DFT results

| formula | system | functional | remark | result |
|---|---|---|---|---|
| H–Ge(100)(2×1) with one Ge–H bond per dimer atom | surface Ge atom (bonded to 3 Ge, and to Zr of the adsorbate; 0.3 Å above the adsorbate-free surface's top heavy atom) beside the adsorbed product of the step Ge-H* + ZrCp(NMe2)3 → Ge-Zr(C5H5)(NMe2)2* + HNMe2, θ = 0.78 nm⁻² | HSE06 ΔSCF on r2SCAN+rVV10 geometries | its lab check passed, but had no case like this; a 3p hole stands in for the 3d one; the product may have lower forms | binding energy E_b of the germanium 3d5/2 level with respect to the vacuum level of the surface without adsorbates (calibrated to one measured line) 33.34 eV; E_B(Ge 3d5/2) − E_B(substrate Ge 3d5/2) -0.37 eV |
| clean, dimerized Si0.5Ge0.5(100) with p(2x2) dimer buckling | surface Ge atom (bonded to 3 Si, and to C of the adsorbate; 0.6 Å below the adsorbate-free surface's top heavy atom) beside intact adsorbed CO2, θ = 0.82 nm⁻² | r2SCAN ΔSCF on r2SCAN+rVV10 geometries | one random arrangement of the alloy; a 3p hole stands in for the 3d one | binding energy E_b of the germanium 3d5/2 level with respect to the vacuum level of the surface without adsorbates (calibrated to one measured line) 33.96 eV; E_B(Ge 3d5/2) − E_B(substrate Ge 3d5/2) 0.05 eV; initial-state contribution to the substrate-referenced germanium 3d5/2 binding-energy shift -0.06 eV; Ge 3d5/2 XPS shift due to final-state effects, measured from the substrate's own peak 0.11 eV |